First-principles data

* interstitial C at the Σ7 (321)[-111] symmetric tilt grain boundary in CsCl-type NiAl, preferred segregation site, areal solute density 1/0.92 nm⁻²: r²SCAN closest C-Ni separation at the solute atom 1.96 Å, closest C-Al separation at the solute atom 2.14 Å, Bader charge of the carbon solute -2.14 e, C solute Voronoi volume 8.6 Å³
* C-for-Si substitution at the (101) twin interface in MnP-type NiSi, preferred segregation site, areal solute density 1/1.01 nm⁻²: r²SCAN closest C-Ni separation at the solute atom 1.99 Å, closest C-Si separation at the solute atom 2.02 Å, Bader charge of the carbon solute -1.52 e, C solute Voronoi volume 9.0 Å³